First-principles data

Si, C-vacancy complex, charge -1, Cs symmetry, local vibrational mode: the 2nd highest of 2 by DFT (r2SCAN) -> fractional contribution of the defect's carbon atom to the kinetic energy of the mode 0.81, fraction of the mode's kinetic energy on a Si atom 1.87 Å from the defect's C atom 0.12, higher of the kinetic energy distribution (KED) fractions for the 2 silicon atoms 1.86 Å from the defect's carbon 0.04, kinetic energy fraction of the mode localized on the smaller contributor of the 2 Si neighbors at 1.86 Å from the defect C 0.04, angle between ⟨111⟩ and the displacement of the defect C atom 20 °
θ-Al2O3, F-for-O substitution neighboring H at an interstitial site, charge 0, at a 3-fold site of O, C1 symmetry, local vibrational mode: the 2nd highest of 3 by DFT (r2SCAN) -> fractional contribution of the defect's hydrogen atom to the kinetic energy of the mode 0.97